r²SCAN+rVV10 predicts that NbWO3Cl4 (Cm) has a density of 4.02 g/cm3, a formation energy with respect to competing phases of 35 meV atom⁻¹, a cohesive energy Ec of 5.15 eV atom⁻¹ and an electronic DOS g(EF) of 0.23 per eV per atom.

r²SCAN+rVV10 predicts that Hg4Cl3 (C2/m) has a total magnetic moment per atom of 0.00 μB/atom.